Computed values

Formula & Space group & Case & Functional & Remark & Result \\
\hline
alpha-quartz SiO$_{2}$ & - & N–H complex (N$_\text{O}$–H$_\text{i}$), charge 0, C1 symmetry, local vibrational mode: the highest of 3, mainly a stretch of N-H & PBEsol at r2SCAN's lattice & - & ν$_{harm}$ 3383 cm^-1 \\
β-Si$_{3}$N$_{4}$(0001) covered with NH$_{2}$ (6.0 nm⁻²) and NH (6.0 nm⁻²) & - & band of the N-H stretch of hydrogen-bonded NH2 bonded to two Si (the lower in wavenumber of 2 such; one mode per cell) at the reacting site before the step N-MoF5* + N2H4 → N-MoF4(NHNH2)* + HF (earlier: MoF6 binds at N-H and loses F as HF; one surface proton had also moved), simulation cell of 1.5 nm² & GGA-PBEsol & such values missed their lab check in r2SCAN+rVV10 & ν̃_harm 2591 cm^-1 \\
θ-Al2O3 & C2/m & F on O's site next to interstitial H, charge 0, at a 3-fold site of O, C1 symmetry, local vibrational mode: the highest of 3, mainly a stretch of Al-H & r²SCAN & rough, as the stretch pulls hard on its neighbours & ν$_{harm}$ 2005 cm^-1; ω$_{harm}$ (defect H → D) 1437 cm^-1 \\
otherwise hydrogen-covered silicon (110) face & - & band of the bend of H bonded to two Si (one mode per cell) at the reacting site after the step SiH3* → SiH* + H2(g) (at two bonded surface atoms (Ge-SiH3 and Ge-H)), simulation cell of 1.3 nm² & rev-vdW-DF2 & the product may have lower forms & ν̃_harm 648 cm^-1 \\
beta-Ga$_{2}$O$_{3}$ & C2/m, no. 12 & Be–Cl complex (Be$_\text{Ga}$–Cl$_\text{O}$), charge 0, at a 4-fold site of Ga and a 3-fold site of O, Cs symmetry, local vibrational mode: the 2nd highest of 2 & HSE06 at r2SCAN's lattice & its lab check passed, but had no case like this; may lie within the host's longitudinal optical band & ν$_{harm}$ 827 cm^-1 \\
gaseous Ir(NH2)⁻ & - & doublet, anion of: amidoiridium & ωB97X-D3(BJ) & - & harmonic frequency 1 of 6 (lowest to highest) 593 cm^-1; harmonic frequency 2 of 6 (lowest to highest) 716 cm^-1; harmonic frequency 3 of 6 (lowest to highest) 832 cm^-1; harmonic frequency 4 of 6 (lowest to highest) 1552 cm^-1; harmonic frequency 5 of 6 (lowest to highest) 3385 cm^-1; harmonic frequency 6 of 6 (lowest to highest) 3466 cm^-1 \\
H-covered Ge(001)-2×1, with its top layer of Si & - & band of the scissor of SiH2 bonded to two Ge (2 modes per cell) at the reacting site before the step H* + H* → H2(g) (with both atoms from the first of two neighbouring top atoms that aren't dimerised (SiH-H and SiH-H); each site atom also has an outer H), simulation cell of 2.6 nm² & GGA-PBEsol & - & intensity-weighted mean harmonic frequency 854 cm^-1 \\
gaseous RuF(OH) & - & name: fluoro(hydroxo)ruthenium & ωB97X-D3(BJ) & - & harmonic frequency 1 of 6 (lowest to highest) 124 cm^-1; harmonic frequency 2 of 6 (lowest to highest) 140 cm^-1; harmonic frequency 3 of 6 (lowest to highest) 529 cm^-1; harmonic frequency 4 of 6 (lowest to highest) 611 cm^-1; harmonic frequency 5 of 6 (lowest to highest) 686 cm^-1; harmonic frequency 6 of 6 (lowest to highest) 3929 cm^-1 \\